First-principles data

Task: estimate the DFT (r2SCAN) result for orthorhombic (oIII, Pca2_1) HfO₂ with 1.56% of its oxygen sites left vacant without charge compensation ((001) film at -2% biaxial strain, Hf32O63 cell, uniform polarization reversal through the tetragonal structure) (remark: the same calculation in r2SCAN+rVV10 missed its lab check; real films switch at far lower fields).
Answer: intrinsic coercive field from the path's steepest slope (forward) 19.8 MV/cm and intrinsic coercive field from the path's steepest slope (backward) 19.9 MV/cm

Task: estimate the r²SCAN+rVV10 result for polar o-ZrO₂ with 6.25% of the cations replaced by Sc and 1.56% of the O sites left vacant as compensation ((111) film at +3% biaxial strain, one quasi-random Zr30Sc2O63 cell, uniform polarization reversal through the tetragonal structure) (remark: this method missed its lab check; the polar phase is strongly distorted; probably an upper bound; the tetragonal structure is distorted; real films switch at far lower fields).
Answer: intrinsic coercive field from the path's steepest slope (forward) 9.7 MV/cm and intrinsic coercive field from the path's steepest slope (backward) 6.1 MV/cm